{"compound": "HfZrSe2Te2", "space_group": "Cm", "method": "PBE+D3(BJ)", "cell volume per atom [A^3/atom]": 26.4}